RuOsTe4 [P2/m], (110) surface, 6.4 Å film by HISS+SOC => workfunction 4.63 eV
intermetallic Mg2PtSn [No. 123], (110) facet, slab thickness = 8.9 Å by WC => workfunction 4.05 eV
intermetallic Ni3In4 [No. 12], (110) facet, slab thickness = 11.6 Å by r2SCAN+rVV10 => workfunction 4.27 eV
Zr2TiN [Immm], (100) surface, 9.9 Å film by r2SCAN+SOC => workfunction 2.81 eV
Sc3RhAl3Sn2, (10-10) film, about 12 Å thick (on the ordered crystal's own axes), with Lu for the outermost Sc by r2SCAN meta-GGA => workfunction 3.53 eV
Mo2AlC [R3m], (11-20) surface, 7.5 Å film by HISS => workfunction 3.79 eV
Ca2RuRhO6 (calcium ruthenium rhodium oxide) [No. 12], (110) facet, slab thickness = 5.9 Å by r2SCAN meta-GGA (remark: doubtful) => workfunction 4.98 eV
TaGa2Al, (100) film, about 11 Å thick ({110} on the underlying tetragonal axes) by GGA-PBEsol => workfunction 4.33 eV
Zr2N [I41/amd], (001) surface, 11.9 Å film by r2SCAN meta-GGA => workfunction 3.23 eV
ZrCuSi2 [P4/nmm], (100) surface, 3.7 Å film by rev-vdW-DF2 => workfunction 4.85 eV
BaAuBiSe3 (barium gold bismuth selenide) [No. 11], (100) facet, slab thickness = 8.4 Å by GGA-PBEsol => workfunction 4.49 eV
intermetallic Mg3La3PdIn2 [No. 189], (10-10) facet, slab thickness = 13.2 Å by r2SCAN meta-GGA => workfunction 2.97 eV